First-principles data

NbCo2B2 (Cmc21) by SevenNet-l3i5 (machine-learned potential) => lowest optical phonon at the zone centre (negative if imaginary) 144.9 cm⁻¹
ordered In₀.₂Al₀.₈P (I4̄) by PBEsol => lowest optical phonon at the zone centre (negative if imaginary) 107.2 cm⁻¹